Computed values

Within hybrid DFT (HSE06), a near-interface V_C at SiO<sub>2</sub>/4H-SiC(1-100) (4H-SiC region, 1.2 Å from interface no. 2, 4 Si in the site's first coordination shell) (remark: one site in one model; this method missed its lab check) is found to have a one third of the trace of the 29Si hyperfine tensor A, atom with the most spin, charge state -1 of -315.7 MHz.

Ni adatom at a close-packed Rh(100) step was studied in transition-state theory on RPBE with PBEsol's prefactor (remark: the same calculation in r2SCAN+rVV10 missed its lab check on barriers), where its k<sub>hop</sub>,down per path (T = 25 °C) equals 0.00027 s⁻¹, its k<sub>hop</sub>,down per path (T = 100 °C) equals 0.48 s⁻¹, its k<sub>hop</sub>,down per path (T = 250 °C) equals 2400 s⁻¹ and its k<sub>hop</sub>,down per path (T = 400 °C) equals 270000 s⁻¹.

the NH<sub>3</sub>-assisted hydrolysis of the Si-O bond of Si(OH)<sub>3</sub>-OH in aqueous solution (3 extra explicit H2O, [etchant] = 1 M, associative pathway) was studied in ωB97M-V/C-PCM//B3LYP-D4 (remark: this method missed its lab check), where its free energy of the pre-reaction complex with respect to the isolated reactants at 25 °C equals 27.2 kJ/mol, its free energy of the Si–O bond-forming transition state TS1 relative to the isolated reactants at 25 °C equals 60.3 kJ/mol, its free-energy difference at 25 °C (first intermediate, an adduct, minus separated reactants) equals 55.1 kJ/mol, its G<sub>rel</sub> of intermediate 2 (adduct, 25 °C, reference: reactants at infinite separation) equals 47.8 kJ/mol, its G(INT3, adduct) − G(separated reactants) at 25 °C equals 55.6 kJ/mol and its ΔG(isolated reactants → Si–O cleavage TS4) at 25 °C equals 58.5 kJ/mol.

ZnO (space group P63mc) doped with 2.6×10²¹ cm⁻³ V (6.25% of the Zn sublattice) (periodic charge-neutral doping, pristine r2SCAN lattice constants, SOC not included) was studied in HSE06 on r2SCAN geometries (remark: not checked against measurements; unreliable, as the coarse k-mesh may polarize the carriers falsely), where its M<sub>tot</sub> per dopant equals 2.27 μB, its spin magnetic moment at the V site equals 1.87 μB and its spin moment on the atoms adjacent to V equals 0.02 μB.

The etch step (*N)2(*NH)Si(NH2) + HCl(g) → (*N)2(*NH)SiCl + NH3(g) (HCl replacing NH2) on β-Si<sub>3</sub>N<sub>4</sub>(0001) with surface densities of 6.0 NH<sub>2</sub>/nm² and 6.0 NH/nm² (cell area 1.50 nm²) was studied in HSE06-D3(BJ)//r2SCAN+rVV10 (remark: not checked against measurements; a proton is already shared or passed in the adsorbed state), where its adsorption energy before reaction (negative if bound) equals -1.08 eV.

An ordered monolayer of the thiol C18H38S (R-SH → RS* + ½ H2, R = octadecyl) on unfunctionalized ZrN(100) (coverage 3.18 molecules nm⁻², 1 per surface cell) was studied in r2SCAN+rVV10 on rev-vdW-DF2 geometries (remark: this kind of calculation missed its lab check; such changes were mostly too negative), where its work function change upon coating equals 0.99 eV.

Within HISS + one-dimensional multiphonon theory with HSE06 coupling, H<sub>i</sub> in molybdenite (molybdenum(IV) sulfide) (P6<sub>3</sub>/mmc) (spin magnetic moments of 1 and 0 μB in charge states 0 and -1, respectively) (remark: one charge would lose its carrier to a band; such values missed their lab check badly, and real capture can be far faster) is found to have an electron trapping cross-section at 300 K, direct multiphonon mechanism, trap charge 0 before capture of 3.3e-17 cm².

Within hybrid DFT (HSE06), In<sub>Nb</sub> in ferroelectric LN (R3c) (remark: this charge state isn't settled) is found to have an indium displacement from the lattice site in the +1 charge state of 0.23 Å.

Within r2SCAN on HSE06 geometries, the (H<sub>i</sub> + Sc<sub>Mg</sub>) complex in magnesia (charge +1, spin 1/2, about C3v symmetry, nucleus: Mg with 6 O at 2.06 to 2.14 Å, 3.62 Å from the atom with the most spin, mean of 6 alike) (remark: this charge is never the stable one) is found to have a ²⁵Mg quadrupolar coupling constant C<sub>Q</sub> of -1.95 MHz and a Voronoi atomic spin population ρ of 0.002 electrons.

A Si atom (bonded to 3 O and C) of intact adsorbed Si(nPr)(OMe)3 on adsorbate-free Ru(0001) (surface concentration Γ = 0.63 nm⁻²) was studied in PBEsol ΔSCF on r2SCAN+rVV10 geometries (remark: its lab check passed, but had no case like this), where its Si 2p3/2 core-level binding energy relative to E<sub>F</sub> (calibrated against one experimental peak) equals 102.28 eV.

Within PBEsol ΔSCF on r2SCAN+rVV10 geometries, an Al atom (in C2H6Al; bonded to 2 C, and to 3 Ir of the surface) of the adsorbed product of the step AlHMe2 → AlMe2* + H* on adsorbate-free Ir(111) (surface concentration Γ = 0.98 nm⁻²) (remark: its lab check passed, but had no case like this; its calibration, in a metal, may not carry over; the product may have lower forms) is found to have an Al 2p3/2 core-level binding energy relative to E<sub>F</sub> (calibrated against one experimental peak) of 72.58 eV.

Within rev-vdW-DF2, the reaction 3/2 ZrSi2(s) + Si2Cl6(g) → 5 Si(s) + 3/2 ZrCl4(g) (remark: this method missed its lab check, putting depositions too far uphill) is found to have a ΔE<sub>rxn</sub> (electronic) of -1.03 eV, a ΔG at 200 °C with each gas at 1 bar of -1.48 eV, a ΔG at 300 °C with each gas at 1 bar of -1.57 eV and a ΔG at 400 °C with each gas at 1 bar of -1.66 eV.

Within ωB97M-V/SMD//B3LYP-D4 with no outer waters, the aqueous conversion of [Sn(HSO4)(H2O)4]⁺ (roughly square pyramidal, singlet, ligand bound by 1 sulfuryl O, protonated at sulfuryl O) to [Sn(HSO4)(H2O)3]⁺ (seesaw, singlet, ligand bound by 1 sulfuryl O, protonated at sulfuryl O) (balanced by liquid water; ligand, in any protonation state: sulfate) (remark: not checked against measurements) is found to have a ΔG°(25 °C) of -8.1 kJ/mol.

interstitial H in amorphous In-Ga-Zn oxide (In:Ga:Zn = 1:3:6) (154-atom sample no. 3, Fermi level at the conduction band minimum, against ½H2) was studied in hybrid DFT (HSE06) (remark: a learned potential made the glass; not checked against measurements; includes a lasting rearrangement of the glass), where its formation energy E<sub>f</sub> at the most favorable site for OH with two neighboring trapped electrons at charge -1 equals 0.44 eV.

the gas-phase proton-transfer reaction SiCl(CH<sub>3</sub>)<sub>3</sub> + CH<sub>3</sub>CH<sub>2</sub>OH → Si(CH<sub>3</sub>)<sub>3</sub>(OCH<sub>2</sub>CH<sub>3</sub>) + HCl was studied in ωB97M-V//ωB97X-D3(BJ) (remark: this method missed its lab check on activation energies), where its 298 K activation enthalpy for the singlet channel measured from the separated-reactant asymptote equals 86.1 kJ/mol.

Within RPBE//rev-vdW-DF2, the reaction Ti(N(CH3)2)3(Cp)* → Ti(N(CH3)2)3* + (Cp)* on Si-terminated C54-TiSi2(111) precovered with 17.6 Ti per nm² (A = 1.82 nm²) (remark: the program warned about an electronic state; an adsorbed state may be short-lived) is found to have a barrier height from the adsorbed reactant to the transition state of 0.00 eV.

Within DFT (PBEsol), layered hexagonal phase of AlN containing zinc at 16.7% and titanium at 16.7% of the cation sites, constrained to stay flat (wz (0001) in-plane lattice, ε<sub>∥</sub> = -3%, 1 SQS, Al<sub>32</sub>Zn<sub>8</sub>Ti<sub>8</sub>N<sub>48</sub>) (remark: the same calculation in HSE06 missed its lab check) is found to have a calculated band gap (counting any defect levels) of 0.81 eV.

Within harmonic transition-state theory on optB88-vdW//rev-vdW-DF2, the reaction Rh(CH2CHCH2)(CO)2* → Rh(CO)2* + CH2CHCH2* on Si-terminated MnP-type RhSi(011) (axes b < a < c) precovered with 3.8 CH2CHCH2 per nm² (A = 1.58 nm²) (remark: the same calculation in rev-vdW-DF2 missed its lab check on clean surfaces' barriers; the layer has a lower arrangement that the search missed; the saddle has no imaginary mode on a rigid slab; the surface itself rearranges; may be too fast, as any rise to the separated fragments isn't counted) is found to have a log10(k<sub>f</sub>/s⁻¹) at 200 °C of 11.4, a log10(k<sub>f</sub>/s⁻¹) at 300 °C of 12.0 and a log10(k<sub>f</sub>/s⁻¹) at 400 °C of 12.4.

Within hybrid DFT (HSE06), Sn on Si's site next to interstitial F in alpha-quartz SiO2 (P3221) (in its lowest form at each charge) (remark: not checked against measurements) is found to have an Ω<sub>rel</sub> at q = 0 of 32.8 Å3.

Within PBEsol on r2SCAN geometries, substitutional Zn on the W site in amorphous Ni<sub>55</sub>W<sub>45</sub> (averaged over sites) (remark: the same calculation in r2SCAN missed its lab check; a learned potential made the glass; only 1 site gave a value; sites were chosen for an easy hop of the host's atom) is found to have a vacancy-assisted diffusion activation energy measured from the W self-diffusion value (difference of migration barriers, less the binding to the vacancy) of -0.76 eV.

Within PBE0-D3(BJ)/SMD//B3LYP-D4, Ge–O bond cleavage in Ge(SiH<sub>3</sub>)<sub>3</sub>-OH (a cluster model of SiGe) by HF together with H<sub>3</sub>O⁺ in aqueous solution (3 more waters included explicitly, 1 mol dm⁻³ etchant with its components already associated, proceeds associatively) (remark: this method missed its lab check; no saddle was found, so a constrained structure stands in for it) is found to have a relative Gibbs energy of TS1 (Ge-F bond forming and H transfer, 25 °C, separated reactants taken as zero) of 36.9 kJ/mol.

gaseous CF3OCHF2 (name: difluoromethyl trifluoromethyl ether) was studied in G0W0@ωB97X-D3(BJ)//ωB97X-D3(BJ) (remark: not checked against measurements), where its binding energy of occupied level 14, counted from the highest, with levels of like energy grouped equals 39.0 eV and its binding energy of occupied level 16, counted from the highest, with levels of like energy grouped equals 40.8 eV.

The reaction O(surface) + Cl2(g) → 2 Cl(surface) + 1/2 O2(g) on Cu<sub>2</sub>O(111), starting from the clean surface, with 7.3 O per nm² each exchanged for 2 Cl (cell area 1.24 nm²) was studied in rev-vdW-DF2//r2SCAN+rVV10 (remark: not checked against measurements; a rebuilt layer, which a real surface needn't reach), where its mean energy of reaction for building up this coverage from zero equals -1.10 eV.

Dissolved Co in Pd2Si (P-62m) (rich limits set by the pure elements or spontaneous vacancies, ignoring other compounds) was studied in DFT (r2SCAN) (remark: not checked against measurements; this route is in doubt), where its activation energy for interstitial diffusion at equilibrium under Pd-rich conditions, referenced to the most stable site equals 2.68 eV and its activation energy for interstitial diffusion at equilibrium under Si-rich conditions, referenced to the most stable site equals 2.70 eV.

an isolated Ir adatom on Ag(110) was studied in r2SCAN+rVV10 (remark: functionals disagree on its spin), where its nearest Ag neighbor distance in the transition-state geometry of the most favorable hop equals 2.56 Å, its adatom z coordinate at the saddle point of the easiest hop, with the clean surface's topmost atom at z = 0 equals 0.67 Å, its q<sub>Bader</sub>(TS), lowest-barrier hop equals -0.41 e and its abs(μ<sub>spin</sub>) on the adatom (Hirshfeld, easiest-hop saddle) equals 0.73 μB.

Within DFT (PBEsol), the band of the symmetric Mo-N stretch of N bonded to two C and two Mo (mixed with the motion of the slab's own bonds; one mode per cell) at the reacting site before the step NMe2* → NMe* + CH3* (earlier: NMe2 is adsorbed alone) on bare Mo(110) (1.1 nm² cell) (remark: such values missed their lab check in r2SCAN+rVV10) is found to have a harmonic normal-mode frequency of 319 cm⁻¹.

Within r2SCAN with half a core hole, an O atom (neighbours Ga at 1.86 Å (which has 4 O), Zn at 1.88 Å (4 O), In at 2.10 Å (6 O)) in amorphous indium gallium zinc oxide with an atomic ratio of In:Ga:Zn = 2:3:1 (defect-free, melt-quenched sample 8, broadened by 1 eV, energy scale aligned to the experimental peak of ZnO) (remark: such values missed their lab check; a learned potential made the glass) is found to have an oxygen K-edge XAS onset (0.25 Mb cross-section threshold) of 532.20 eV, a center of gravity of the O K-edge absorption from 528 to 548 eV of 538.66 eV, an O K-edge NEXAFS peak position (1st of 2) of 534.7 eV and an O K-edge photoabsorption peak location (no. 2 of 2) of 538.5 eV.

Within rev-vdW-DF2, Ni(CH2CHCH) adsorbed on Ni/Si-terminated NiSi(010) (axes b < a < c) (remark: this method missed its lab check) is found to have an energy of formation from Ni(s), CH<sub>4</sub>(g) and H<sub>2</sub>(g) of 1.84 eV.

Reacted acetic acid (split into C2H3O2 (with no bond to the surface) and H (on N)) on GaN (10-10) face with all top gallium sites singly occupied by NH<sub>2</sub> and all top nitrogen sites singly occupied by hydrogen (surface concentration Γ = 1.01 nm⁻²) was studied in r2SCAN on r2SCAN+rVV10 geometries (remark: other products may be lower), where its change in vacuum level on adsorption (after minus before) equals 0.25 eV.

Cr<sub>Al</sub> in aluminium nitride (charge -1, spin 2, about C3v symmetry, nucleus: Al with 4 N at 1.88 to 1.90 Å, 5.36 Å from the atom with the most spin, mean of 6 alike) was studied in hybrid DFT (HSE06) (remark: the isotropic part lacks core polarization), where its principal ²⁷Al hyperfine coupling of smallest magnitude equals 0.14 MHz, its intermediate-magnitude principal component of A(²⁷Al) equals 0.16 MHz and its aluminum-27 A-tensor principal value with the largest magnitude equals 0.57 MHz.

Within CCSD(T)//ωB97X-D3(BJ), the vapor-phase oxidative addition (OA) step Rh(CH<sub>2</sub>CHCH<sub>2</sub>)(CO)<sub>2</sub> + PH<sub>3</sub> → RhH(CH<sub>2</sub>CHCH<sub>2</sub>)(PH<sub>2</sub>)(CO)<sub>2</sub> (remark: the same calculation in ωB97M-V missed its lab check on activation energies; part of the path wasn't followed, so the barrier may be higher; its basis overbinds saddles with such heavy atoms, so the barrier is probably too low) is found to have a singlet TS enthalpy at 298 K with respect to the isolated reactants of 34.9 kJ/mol.

A Ga atom (bonded to 5 O; to 4 O without the defect; 2.29 Å from the defect) (the lower in coupling of 2 such) at interstitial H (charge -1; as a hydroxyl; nearest metals Ga at 2.3 Å, Ga at 2.3 Å, Zn at 3.0 Å, Ga at 3.0 Å and Ga at 3.1 Å) in a-GaZnO (Ga:Zn = 5:1) was studied in HSE06 on r2SCAN geometries (remark: such values missed their lab check; a learned potential made the glass; the structure isn't a minimum in HSE06; metals trap two of the electrons), where its ⁷¹Ga NMR quadrupolar coupling parameter C_Q equals -26.6 MHz.